GeCl3⁻ formation through loss of neutral NH2 in DEA to gaseous GeCl3(NH2) was studied in CCSD(T)//ωB97X-D3(BJ) (remark: not checked against measurements), where its 0 K thermochemical threshold energy equals -0.19 eV.

the gas-phase dissociative ionization e⁻ + ZnEt2(thf) → ZnEt2⁺ + THF + 2 e⁻ (thf: tetrahydrofuran) was studied in PBE0-D3(BJ)//ωB97X-D3(BJ) (remark: not checked against measurements), where its 0 K thermochemical threshold energy equals 8.21 eV.

Within r2SCAN-D4//ωB97X-D3(BJ), the gas-phase dissociative electron attachment e⁻ + CdBr2 → CdBr + Br⁻ (remark: not checked against measurements) is found to have a 0 K thermochemical threshold energy of 0.08 eV.

the gas-phase dissociative ionization e⁻ + CoMe2 → CoMe⁺ + CH3 + 2 e⁻ was studied in ωB97M-V//ωB97X-D3(BJ) (remark: not checked against measurements), where its 0 K thermochemical threshold energy equals 9.72 eV.

dissociative electron ionisation of an isolated Ta(SiH3)F4 molecule into Ta(SiH3)F3⁺, atomic fluorine and 2 outgoing electrons was studied in PBE0-D3(BJ)//ωB97X-D3(BJ) (remark: not checked against measurements), where its 0 K thermochemical threshold energy equals 13.08 eV.

dissociative electron ionisation of an isolated OsOCl3 molecule into OsCl3⁺, atomic oxygen and 2 outgoing electrons was studied in ωB97M-V//ωB97X-D3(BJ) (remark: not checked against measurements), where its 0 K thermochemical threshold energy equals 13.84 eV.

the reaction BrF3(g) + e⁻ → BrF2(g) + F⁻(g) was studied in CCSD(T)//ωB97X-D3(BJ) (remark: not checked against measurements), where its 0 K thermochemical threshold energy equals -0.95 eV.

the gas-phase dissociative ionization e⁻ + MoCpCl → MoCp + Cl⁺ + 2 e⁻ was studied in PBE0-D3(BJ)//ωB97X-D3(BJ) (remark: not checked against measurements), where its 0 K thermochemical threshold energy equals 18.25 eV.